DFT results

free-standing (0001) film of 4 cation layers cut from hexagonal (P-3m1) La2O3, ε_∥ = +2% (biaxial), both faces clean, (hkl) in the 3.9 × 3.9 × 6.1 Å setting by r2SCAN+rVV10 (remark: not checked against measurements) => tension-positive in-plane stress of the strain-matched bulk in the direction of the 4.01 Å cell edge 4.26 GPa, σ_yy of the identically strained bulk (in-plane y ⊥ 4.01 Å lattice vector, tensile > 0) 4.27 GPa, bulk shear stress magnitude τ at the same strain (in-plane, along the 4.01 Å cell edge) 0.00 GPa, in-plane surface stress τ in the direction of the 4.01 Å cell vector (positive in tension) 3.08 N/m, surface stress in the in-plane direction orthogonal to the 4.01 Å edge of the surface cell (positive values tensile) 3.14 N/m, magnitude of the shear component of the surface stress along the 4.01 Å axis 0.01 N/m